DFT results

crystal & case & theory & remark & result \\
\hline
Ru(0001) with 1.0×10¹⁴ Cl/cm² on its terrace & etch step *RuOCl + *Cl → RuOCl2(g) (the Ru is an adatom, and takes Cl from the terrace), 1.01 nm² cell & RPBE//r2SCAN+rVV10 & not checked against measurements; its electronic state is in doubt; the open-shell product is less sure & reaction energy to the separated products 3.83 eV; energy change on desorption of the gaseous product 3.14 eV \\
gas-phase electron–TaH$_{2}$F$_{3}$ collision process yielding the TaHF$_{3}$⁺ fragment ion, a neutral H atom and 2 free electrons & - & CCSD(T)//ωB97X-D3(BJ) & not checked against measurements & thermochemical threshold at 0 K 10.47 eV \\